HSE06 + transition-state theory with a kT/h prefactor run on O vacancy near the interface of SiO2 on polar GaN surfaces, 1.1 Å into the amorphous SiO2 from interface 2, the N face, (000-1), of GaN against SiO2, total charge 0, reaction: Si-Si + H2O → Si-OH + H-Si (remark: one path at one site in one model; the bonds that change differ from those named; not checked against measurements) finished: base-10 logarithm of the zero-point-corrected forward rate in s⁻¹ at 125 °C = -11.9, base-10 logarithm of the zero-point-corrected forward rate in s⁻¹ at 400 °C = -1.5, log10 of the backward rate constant in s⁻¹, including ZPE correction, at 125 °C = -7.8, log10 of the backward rate constant in s⁻¹, including ZPE correction, at 400 °C = 0.9
HISS + transition-state theory with a kT/h prefactor run on an O vacancy near the interface of amorphous La2O3 on amorphous SiO2, 1.5 Å into the amorphous La2O3 from interface 2, total charge +1, reaction: H in the O vacancy → the vacancy + H on a nearby anion (remark: one path at one site in one model; a lower spin state wasn't relaxed; not checked against measurements) finished: base-10 logarithm of the zero-point-corrected forward rate in s⁻¹ at 125 °C = -22.2, base-10 logarithm of the zero-point-corrected forward rate in s⁻¹ at 400 °C = -7.6, log10 of the backward rate constant in s⁻¹, including ZPE correction, at 125 °C = 5.9, log10 of the backward rate constant in s⁻¹, including ZPE correction, at 400 °C = 9.0
RPBE + transition-state theory with a kT/h prefactor run on an O vacancy near the interface of amorphous Y2O3 on amorphous SiO2, 1.3 Å into the amorphous Y2O3 from interface 1, total charge 0, reaction: among the atoms of the O vacancy + H2, a step that breaks Y-O, Y-H, Y-O and Y-H and forms Y-H, Y-O, Y-H and Y-H (remark: one path at one site in one model; a more direct path may be much lower; an end point may not be fully relaxed; more than one step, with one saddle converged; not checked against measurements) finished: base-10 logarithm of the zero-point-corrected forward rate in s⁻¹ at 125 °C = -0.3, base-10 logarithm of the zero-point-corrected forward rate in s⁻¹ at 400 °C = 5.3
r2SCAN+rVV10 + transition-state theory with a kT/h prefactor run on regular Si-O bond near the a-Al2O3/a-SiO2 interface, 0.4 Å into the amorphous Al2O3 from interface 1, total charge 0, reaction: Si-O + H2 → Si-H + H-O (remark: one path at one site in one model; more than one step, with one saddle converged; not checked against measurements) finished: base-10 logarithm of the zero-point-corrected forward rate in s⁻¹ at 125 °C = -26.4, base-10 logarithm of the zero-point-corrected forward rate in s⁻¹ at 400 °C = -10.1, log10 of the backward rate constant in s⁻¹, including ZPE correction, at 125 °C = -13.3, log10 of the backward rate constant in s⁻¹, including ZPE correction, at 400 °C = -2.4